Computed values

carbon (C) (space group Fd3̄m), Au substitutional (Au_C), charge 0, spin 3/2, about Td symmetry, nucleus: C with 4 C at 1.54 to 1.56 Å, 2.96 Å from the atom with the most spin, mean of 12 alike by PBEsol on HSE06 geometries => isotropic ¹³C hyperfine coupling constant 3.49 MHz, b(¹³C) (where A∥ = a + 2b) -0.38 MHz, net unpaired spin inside the atomic Voronoi polyhedron 0.016 electrons
4H-silicon carbide, complex of a Si-on-C antisite and a vanadium atom occupying a Si lattice site, 4H polytype, charge 0, spin 1/2, on the quasi-cubic site of C and the quasi-cubic site of Si, about C1 symmetry, nucleus: C with 3 Si at 1.85 to 1.86 Å and 1 V at 1.97 Å, 1.97 Å from the atom with the most spin by PBEsol on HSE06 geometries => isotropic ¹³C hyperfine coupling constant -10.2 MHz, b(¹³C) (where A∥ = a + 2b) 2.42 MHz, net unpaired spin inside the atomic Voronoi polyhedron 0.017 electrons
h-boron nitride, C–vacancy defect pair (C_N–V_N), at the measured lattice, charge +1, spin 1/2, about Cs symmetry, nucleus: C with 3 B at 1.51 to 1.54 Å, part of the defect and with the most spin by r2SCAN on HSE06 geometries (remark: in a test radical the isotropic part was over 25% off the all-electron value) => isotropic ¹³C hyperfine coupling constant 70.6 MHz, b(¹³C) (where A∥ = a + 2b) 53.1 MHz
alpha-aluminum oxide, C–Y defect pair (C_Al–Y_Al), charge +2, spin 1/2, about C1 symmetry, nucleus: C with 3 O at 1.29 to 1.30 Å, part of the defect, 2.99 Å from the atom with the most spin by DD-PBE0 on HSE06 geometries => isotropic ¹³C hyperfine coupling constant -0.04 MHz, b(¹³C) (where A∥ = a + 2b) 0.65 MHz, net unpaired spin inside the atomic Voronoi polyhedron 0.000 electrons